We ran DFT (r2SCAN) on tetragonal Lu2Mg5O8 [I4/mmm] and found that its magnetization M is 0.0 μB per atom. We ran DFT (r2SCAN) on Cu3Sc2AlO6 [P6322] and found that its bulk elastic modulus is 161 GPa.